compound; symmetry; functional; remark; linear EO (Pockels) coefficient r42 [pm/V]; linear EO (Pockels) coefficient r62 [pm/V]; linear EO (Pockels) coefficient r11 [pm/V]; linear EO (Pockels) coefficient r23 [pm/V]; linear EO (Pockels) coefficient r13 [pm/V]; linear EO (Pockels) coefficient r31 [pm/V]
monoclinic F3InSn; Cm; r²SCAN and r²SCAN+rVV10; signs depend on the cell's orientation; 17.0; -14.6; -10.3; 7.40; 6.29; -3.94